Simulation summary

- CHC* → C2* + H* on Ni(111): RPBE//rev-vdW-DF2 (remark: not checked against measurements) energy of reaction with all species adsorbed separately 0.57 eV
- CNC(CH3)NCHO* → CHNC(CH3)NC* + O* on Ir(111): r²SCAN+rVV10//rev-vdW-DF2 (remark: not checked against measurements) energy of reaction with all species adsorbed separately 0.20 eV
- a-Al2O3 with an OH site density of 7.2 sites/nm², reaction [C4H10N]* + MoO2Cl2 → Cl* + [C4H10N]MoO2Cl* at a full inhibitor layer of butylamine (bound by BuNH2 + OH* → C4H10N* + H2O; 3.6 per nm²), less one molecule per cell,, 1.11 nm² cell: HSE06-D3(BJ)//r²SCAN+rVV10 (remark: not checked against measurements; one patch of a glass that a learned potential made; other bonds change too; the slab has a lower form) reaction energy to the adsorbed products, relative to the separated reactants -1.93 eV, net reaction energy with reactants and products at infinite separation 0.31 eV
- TiN(111) + 1 ML O (next-layer N sites) + 1/3 ML H (on O), reaction O-H* + HfCp(OMe)3 → O-Hf(C5H5)(OMe)2* + MeOH (with further changes of bonds; HfCp(OMe)3 = (cyclopentadienyl)trimethoxohafnium), 0.93 nm² cell: optB88-vdW//r²SCAN+rVV10 (remark: not checked against measurements; other bonds change too) net reaction energy with reactants and products at infinite separation -1.47 eV, desorption energy E_des of the gas-phase product 0.22 eV
- hydrogenated amorphous silicon carbonitride (SiCN:H) with 39% H (modelled as Si36N22C28H54), reaction Si-C + H2 → Si-H + H-C of one molecule with one Si-C bond, at one 1.89 Å bond picked as typical, with the attacked Si bonded to 1 N and 3 C, and the leaving C to 4 Si at angles of 89°, 104° and 132° to the bond: r²SCAN on r²SCAN+rVV10 geometries (remark: the same calculation in r2SCAN+rVV10 missed its lab check on reaction energies; the glass is a bond-switching model) ΔrE relative to the infinitely separated molecule and glass, negative if exoergic 1.85 eV
- hydroxylated (101) surface of α-cristobalite SiO2, 4.9 OH nm⁻², all single silanols, reaction O-Hf(C5H5)(NMe2)2* + O3 → O-Hf(C5H5)(NMe2)(NMeCH2-OOOH)* (oxidant's insertion; following O-H* + HfCp(NMe2)3 → O-Hf(C5H5)(NMe2)2* + HNMe2; the grafted Hf is bonded to one O of the surface), 1.63 nm² cell: rev-vdW-DF2//r²SCAN+rVV10 (remark: not checked against measurements) reaction energy from separated reactants to product -2.40 eV
- the reaction cyclo[CH(SiCl)CHCHCHCH]* → cyclo[CH(Si)CHCHCHCH]* + Cl* on Si-terminated IrSi(011) (axes b < a < c): r²SCAN+rVV10//rev-vdW-DF2 (remark: not checked against measurements) energy of reaction with all species adsorbed separately 0.27 eV
- the reaction Hf(N(CH3)2)3N* → Hf(N(CH3)2)2N* + N(CH3)2* on Hf/N-terminated HfN(100): RPBE//rev-vdW-DF2 (remark: this method puts whole depositions too far uphill; the program warned about an electronic state) energy of reaction with all species adsorbed separately 0.35 eV